Simulation summary

crystal; system; method; remark; quadrupole coupling C_Q of ⁶⁷Zn [MHz]
InGaZnO4 in a low-density amorphous state at 5.24 g/cm³; "Zn atom (bonded to 5 O; 2.49 Å from the defect) at interstitial H (charge +1; as a hydroxyl; nearest metals Ga at 2.4 Å, Zn at 2.5 Å, In at 2.9 Å, Zn at 2.9 Å and Zn at 3.0 Å)"; LAK on r2SCAN geometries; "such values missed their lab check; a learned potential made the glass; includes a lasting rearrangement of the glass"; 14.7